DFT results

r2SCAN meta-GGA predicts that a slab cut parallel to the (11$\bar{2}$0) plane of Zn$_{2}$Zr$_{3}$La$_{2}$ (about 8 Å thick, orientation given in the ordered crystal's axes, with lutetium in place of the outermost lanthanum) has a work function φ of 3.6 eV. SCAN+rVV10 gives a (110) film of InSb (about 8 Å thick, with As for the outermost Sb) a work function φ of 4.9 eV. HISS predicts that the (1 1 0) face of Rh$_{5}$Ir$_{3}$ (P4/mmm) (9.5 Å thick film) has a work function φ of 5.5 eV. HSE06 hybrid DFT gives the (11$\bar{2}$0) face of CoPtGe (P3m1) (4.0 Å thick film) a work function φ of 4.7 eV. rev-vdW-DF2 predicts that the (110) surface of V8Au (I4/mmm) (12.5 Å film) has a work function φ of 4.7 eV. r2SCAN meta-GGA gives the (100) surface of In6GaSn2 (C2/m) (6.2 Å film) a work function φ of 4.2 eV. DFT-LDA gives the (0 0 1) face of pyrite-type FeTe$_{2}$ (Pa$\bar{3}$) (15.4 Å thick film) (remark: doubtful) a work function φ of 4.8 eV. HISS+SOC gives a slab cut parallel to the (110) plane of AlZnAuSc (thickness ≈ 9 Å, Li substituted for the outermost Zn) a work function φ of 3.3 eV. r2SCAN+SOC predicts that the (11-20) surface of SrCaAu2Zn2 (P-3m1) (6.8 Å film) has a work function φ of 3.3 eV. r2SCAN meta-GGA gives the (1 1 0) face of Bi$_{2}$Ni (Pa$\bar{3}$) (4.6 Å thick film) a work function φ of 4.2 eV. HSE06 hybrid DFT predicts that the (11-20) surface of TiTaZnC (R3m) (7.7 Å film) has a work function φ of 3.2 eV. r2SCAN meta-GGA predicts that the (1 0 0) face of SnGa$_{2}$In (P4/nmm) (7.4 Å thick film) has a work function φ of 4.1 eV.